First-principles data

PET-OMat-S (machine-learned potential) gives W2V2CN3 (space group Cmmm) a formation energy of -0.38 eV/atom.

HSE06 predicts that Al5P4As (space group R3m) (remark: doubtful: it includes the strain energy of another functional's geometry) has a formation energy of -0.71 eV/atom.

RPA@r2SCAN gives Sc2O2Se (space group P-3m1) a formation energy of -3.21 eV/atom.

PBEsol predicts that α-Zn2V2O7 (space group C2/c) has a formation energy of -2.08 eV/atom.

LDA predicts that MgCuP (space group P-62m) (remark: doubtful: it includes the strain energy of another functional's geometry) has a formation energy of -0.47 eV/atom.

PET-OMAD-S (machine-learned potential) gives Nb4Pd (space group Fmmm) a formation energy of -0.12 eV/atom.

LDA gives CrVO4-type InVO4 (remark: doubtful: it includes the strain energy of another functional's geometry) a formation energy of -2.33 eV/atom.

r2SCAN predicts that ScPtCu (space group I4mm) has a formation energy of -0.79 eV/atom.